{"formula": "Cu6Ag", "sg": "I4/mmm", "case": "lithium-on-silver substitution (Li_{Ag}), sublattice concentration 1/5", "xc": "DFT (PBEsol)", "electronic density of states near the Fermi level (within about 0.4 eV) [states/eV per atom]": 0.286}
{"formula": "InMgAsSe", "sg": "R3m", "xc": "SOGGA", "theoretical Eg [eV]": 0.57}
{"formula": "L11 CuPt", "case": "lithium-on-platinum substitution (Li_{Pt}), sublattice concentration 1/16", "xc": "SG4", "electronic density of states near the Fermi level (within about 0.4 eV) [states/eV per atom]": 0.528}
{"formula": "GaSrN(100)", "sg": "P4/nmm", "case": "13.2 Å thin film", "xc": "hybrid DFT (HSE06)", "electronic density of states near the Fermi level (within about 0.2 eV) [states/eV per atom]": 0.110}
{"formula": "InZnHf4C2", "sg": "P-6m2", "xc": "DFT (PBEsol)", "remark": "without LO-TO splitting", "top zone-centre optical mode [1/cm]": 603}
{"formula": "Zr4Hf3CN6", "sg": "P1", "case": "neutral missing hafnium atom (v_{Hf}) (site 1 of 3), supercell size: 28 atoms", "xc": "OFR2", "electronic density of states near the Fermi level (within about 0.4 eV) [states/eV per atom]": 0.253}
{"formula": "Pd4Hf3", "sg": "R-3", "case": "manganese-on-hafnium substitution (Mn_{Hf}), sublattice concentration 1/12", "xc": "hybrid DFT (HSE06)", "electronic density of states near the Fermi level (within about 0.4 eV) [states/eV per atom]": 0.447, "spin polarization around the Fermi energy [%]": 1.38, "net spin magnetization integrated over the cell [Bohr magnetons]": 4.031, "highest spin moment of any atom [Bohr magnetons]": 4.369}
{"formula": "AlV3C2", "sg": "P63/mmc", "case": "boron-on-carbon substitution (B_{C}), sublattice concentration 1/16", "xc": "DFT (PBEsol)", "substitutional energy [eV]": 0.45}
{"formula": "AgSe3I", "sg": "Pmna", "case": "sulfur-on-selenium substitution (S_{Se}) (3-fold site), sublattice concentration 1/24", "xc": "hybrid DFT (HSE06)", "substitutional energy [eV]": 0.16}
{"formula": "Ga2BaGe2(10-11)", "sg": "P-3m1", "case": "13.4 Å thin film", "xc": "DFT (PBEsol)", "work function Φ [eV]": 3.54}
{"formula": "SnGe2Te3", "sg": "Cm", "case": "carbon-on-germanium substitution (C_{Ge}) (site 4 of 4), sublattice concentration 1/12", "xc": "DFT (r2SCAN)", "cell length a [Å]": 7.923, "lattice parameter b [Å]": 4.244, "c-axis lattice parameter [Å]": 20.97, "mean distance between the dopant and its 6 nearest neighbours [Å]": 2.978, "atomic volume change ΔΩ/Ω0 [%]": -1.537}
{"formula": "β-TeO3", "case": "palladium-on-tellurium substitution (Pd_{Te}), sublattice concentration 1/8", "xc": "mBJ", "net spin magnetization integrated over the cell [Bohr magnetons]": 2, "highest spin moment of any atom [Bohr magnetons]": 0.252}
{"formula": "Rb8SeSTe2", "sg": "P2/m", "xc": "DFT (r2SCAN)", "remark": "doubtful", "mh* (harmonic average over directions) [m_e]": 2.756}
{"formula": "YbVO4", "sg": "I41/amd", "case": "Sr substituting for Yb, 1 in 6", "xc": "hybrid DFT (HSE06)", "net spin magnetization integrated over the cell [Bohr magnetons]": 5.998, "highest spin moment of any atom [Bohr magnetons]": 1.196}
{"formula": "AgNa2AsS4(100)", "sg": "I-4", "case": "3.5 Å thin film", "xc": "DFT (r2SCAN)", "E_surf [J/m2]": 0.24}
{"formula": "ZnAl2Se4", "sg": "P-42m", "case": "Cu substituting for Zn, 1 in 8", "xc": "DFT (PBEsol)", "net spin magnetization integrated over the cell [Bohr magnetons]": 0.999, "highest spin moment of any atom [Bohr magnetons]": 0.224}
{"formula": "Mg2Rh2Zn", "sg": "P4/mbm", "case": "neutral Mg-on-Zn antisite, 40-atom cell", "xc": "DFT-LDA", "electronic density of states near the Fermi level (within about 0.4 eV) [states/eV per atom]": 0.538}
{"formula": "FeLiO3", "sg": "R-3", "xc": "M08-SO", "theoretical largest Eg near the Fermi energy [eV]": 4.828, "theoretical E_LUMO − E_HOMO [eV]": 4.828, "highest spin moment of any atom [Bohr magnetons]": 3.351}
{"formula": "Al5NP4", "sg": "Imm2", "xc": "PET-MAD-S 1.6 (machine-learned potential)", "ΔEf [eV per atom]": -0.77}
{"formula": "GaInO2(11-20)", "sg": "R-3m", "case": "9.0 Å thin film", "xc": "HISS", "remark": "doubtful: it includes the strain energy of another functional's geometry", "E_surf [J/m2]": 1.34}
{"formula": "LaAuAgGe2", "sg": "I-4m2", "case": "(100) surface, 4.4 Å film", "xc": "hybrid DFT (HSE06)", "work function Φ [eV]": 3.92}
{"formula": "NiTi", "sg": "P21/m", "case": "(001) surface, 9.3 Å film", "xc": "rMS-RPBEl", "remark": "doubtful: it includes the strain energy of another functional's geometry", "E_surf [J/m2]": 1.81}
{"formula": "RuLaBa2O6", "sg": "P-1", "case": "sulfur-on-oxygen substitution (S_{O}) (site 1 of 3), sublattice concentration 1/24", "xc": "DFT (r2SCAN)", "remark": "not the ground state", "cell length a [Å]": 6.179, "lattice parameter b [Å]": 6.129, "c-axis lattice parameter [Å]": 6.052, "mean shortest interatomic distance from the doping site [Å]": 2.310, "atomic volume change ΔΩ/Ω0 [%]": 2.132}
{"formula": "UAsS", "sg": "P4/nmm", "case": "neutral missing sulfur atom (v_{S}), 24-atom supercell, referenced to the pure elements", "xc": "SevenNet-0 (machine-learned potential)", "formation enthalpy [eV]": 3.81}